Computed values

r2SCAN+rVV10 predicts that the ligand transfer F* + AlH(CH3)2 → H* + AlF(CH3)2, which hands H to a top Al atom (originally bonded to 6 F) on α-AlF3(01-12) at its sixfold site (1.92 nm² cell) has a r(H–Al) for the newly formed bond, product of 1.57 Å.